- bare Mo(110), C atom (bonded to 3 H and C; C-C 1.52 Å) of intact adsorbed ZnEt2, coverage 0.89 per nm²: r2SCAN ΔSCF on r2SCAN+rVV10 geometries (remark: its lab check passed, but had no case like this; at best metastable, as a reacted form is lower) C 1s BE (vs. EF, one-point calibration to experiment) 284.50 eV